Within B2GP-PLYP-D3(BJ)//ωB97X-D3(BJ), gaseous CrH⁻ (quintet, anion of: chromium monohydride) (remark: a ground state's spin is unsure) is found to have an electronic energy at spin multiplicity 7 referenced to multiplicity 5 of 0.07 eV.